Simulation summary

Task: estimate the r²SCAN result for an Ir-for-Ti substitution in half-Heusler TiPtGe (F-43m, No. 216) (1 out of 8).
Answer: substitution energy 4.87 eV

Q: What does PET-OMAD-S (machine-learned potential) give for Sc3Sn3Si2 (P-62m, No. 189)?
A: The E_form is -0.54 eV per atom.

Q: What does GGA-PBEsol give for Sc substituting for La in Ba2LaTaO6 (R-3) (1 in 4)?
A: The calculated maximum gap around the Fermi energy is 3.216 eV and the calculated E_LUMO − E_HOMO is 3.216 eV.

Q: What does optB88-vdW give for a (11-20)-oriented PdCu2Sn2 surface (P-6m2, No. 187) (4.4 Å slab) (remark: doubtful: it includes the strain energy of another functional's geometry)?
A: The surface energy σ is 0.83 J m⁻².

Task: estimate the SOGGA result for the (11-20) surface of Ba2CaAu (R3m) (8.9 Å film).
Answer: calculated band gap 0.00 eV

Q: What does r²SCAN give for NbNi4Ag (F-43m)?
A: The electronic DOS in a window of about ±0.4 eV centered on the Fermi energy is 0.720 states/eV per atom.

Q: What does GGA-PBEsol give for a (10-10)-oriented MgCu2 surface (P63/mmc, No. 194) (8.5 Å slab)?
A: The work function is 3.77 eV.

Q: What does r²SCAN give for a (100)-oriented Ti2VO4 surface (Fdd2, No. 43) (7.1 Å slab) (remark: doubtful)?
A: The E_vac − E_VBM is 3.83 eV.